With PBEsol, we obtain for the band of the bend of OH bonded to Si (the higher in wavenumber of 2 such; one mode per cell) at the reacting site before the step Hf-O-H* + AlMe3 → Hf-O-AlMe2* + CH4 (earlier: HfCl4 binds at O-H and loses Cl as HCl, then H2O replaces the grafted group's Cl with OH, releasing HCl (three times)) on (101) surface of α-cristobalite SiO$_{2}$ with 4.9 Q³ silanols/nm² (1.6 nm² cell) (remark: not checked against measurements) an IR intensity per cell with the field normal to the surface of 26 km/mol.